Calculations on a single I-for-Ni substitution (site depth 4.4 Å) in Ni-terminated δ-Ni₂Si(100) (axes chosen so that b < a < c) with rev-vdW-DF2 (remark: this method missed its lab check on pure metals; the clean slab may be magnetic; metastable, as a structure with a displaced host atom lies over 1 eV lower) yield a substitution energy (I taken from gaseous HI minus ½ H2, Ni returned to ferromagnetic solid Ni) of 5.64 eV.

Calculations on interstitial molecular N₂ in amorphous In-Ga-Zn-O with In:Ga:Zn of 1:1:2 (EF = EC, N₂ gas reference, site bordering a void, molecular N₂ for q = 0, one N without metal bonds, the other with N–In bond length 2.57 Å) with HISS (remark: a learned potential made the glass; not checked against measurements; without dispersion; one site in one model) yield a formation energy (charge 0) of 1.21 eV.